With MACE-MPA-0 (machine-learned potential), we obtain for tetragonal CaPtGa6 (#123) a Hill-averaged shear modulus G_H of 25.15 GPa, a Young's modulus (Voigt–Reuss–Hill average) of 66.59 GPa, an elastic tensor component C11 of 91.44 GPa, an elastic tensor component C12 of 36.72 GPa, an elastic tensor component C13 of 53.35 GPa and an elastic tensor component C33 of 103.8 GPa.

Calculations on rhombohedral Mg2In3 (#166) with PET-OMat-S (machine-learned potential) yield a Hill-averaged shear modulus G_H of 16.18 GPa, a Young's modulus (Voigt–Reuss–Hill average) of 42.40 GPa, an elastic tensor component C11 of 61.23 GPa, an elastic tensor component C12 of 30.54 GPa, an elastic tensor component C13 of 17.00 GPa and an elastic tensor component C33 of 83.60 GPa.

With PET-OMAD-S (machine-learned potential), we obtain for tetragonal V4NbC4 (#87) a Hill-averaged shear modulus G_H of 158.1 GPa, a Young's modulus (Voigt–Reuss–Hill average) of 391.9 GPa, an elastic tensor component C11 of 489.8 GPa, an elastic tensor component C12 of 120.4 GPa, an elastic tensor component C13 of 118.2 GPa and an elastic tensor component C33 of 565.3 GPa.

Calculations on Y6As2PSb3 (C2/m) with MACE-MPA-0 (machine-learned potential) yield a Hill-averaged shear modulus G_H of 42.73 GPa, a Young's modulus (Voigt–Reuss–Hill average) of 105.7 GPa, a polycrystalline Poisson's ratio ν (Hill average) of 0.237, a longitudinal wave speed c_L in a polycrystal of 4.728 km/s, an aggregate shear-wave velocity V_S of 2.777 km/s and a Debye temperature from elastic constants of 305.6 K.